Simulation summary

## YAg4Zn2 in I4/mmm
r²SCAN results
permittivity at 633 nm (ε1): -12
permittivity at 633 nm (ε2): 14